tetragonal PdNiGe (palladium nickel germanide) (space group P4/nmm), (001) facet, film 18.6 angstroms in thickness; SevenNet-l3i5 (machine-learned potential); γ_surf 1.17 J m⁻²
orthorhombic NiCo2Si6 (nickel cobalt silicide) (space group Immm), (100) facet, film 7.5 angstroms in thickness; DFT (LDA) (remark: doubtful: it includes the strain energy of another functional's geometry); γ_surf 2.01 J m⁻²
monoclinic Mo5Se7Te3 (space group Cm), isolated sheet, layer number N = 1; PBE+D3(BJ) (remark: doubtful); EA 3.97 eV
B2 TiCo; rSCAN (remark: doubtful); mean density of states in a window of roughly ±0.4 eV centred on E_F 1.276 states/eV per atom
orthorhombic TiSnS4 (titanium tin sulfide) (space group Imma); DFT-PBE; cell volume per atom 22.5 Å3/atom
tetragonal Sc6InAlC2 (scandium indium aluminum carbide) (space group P4/mmm), Ti replacing Sc (site 3 of 3), substituted fraction x = 1/18; DFT-PBEsol (remark: doubtful: the average over energy may be far from the value at the Fermi level itself, and can even change the other way); mean density of states in a window of roughly ±0.4 eV centred on E_F 0.336 states/eV per atom
trigonal CdHgSSe (space group P3m1), (11-20) facet, film 6.3 angstroms in thickness; DFT-PBE; EA 4.12 eV
orthorhombic titanium monosilicide (space group Cmmm), (100) facet, film 10.8 angstroms in thickness; DFT-PBE (remark: doubtful); mean density of states in a window of roughly ±0.2 eV centred on E_F 0.639 states/eV per atom
Mg6AlSn (space group P-6m2); PET-MAD-S 1.6 (machine-learned potential); cell volume per atom 21.4 Å3/atom
monoclinic Ge4S2SeTe (space group Pm), isolated sheet, layer number N = 1; HSE06@PBE; calculated E_g (direct) 0.887 eV
rhombohedral GaBNSb (space group R3m), neutral antisite B on the Ga sublattice, calculated in a cell of 28 atoms; rev-vdW-DF2; mean density of states in a window of roughly ±0.4 eV centred on E_F 0.200 states/eV per atom
tetragonal intermetallic Fe5PtNi4 (space group P4/mmm); PET-OMat-S (machine-learned potential); cell volume per atom 11.8 Å3/atom